With LDA+SOC, we obtain for the (001) surface of Pt2Cu (I4/mmm) (22.3 Å film) a mean density of states in a window of roughly ±0.2 eV centred on EF of 1.115 states/eV per atom.
In the lab, Ni2GeO4 (Fd-3m) shows an ordered moment of 2.2 μB (cubic, for Ni, 4.2 K). With vdW-DF, we obtain for spinel nickel orthogermanate a largest on-site spin moment of 1.574 Bohr magnetons.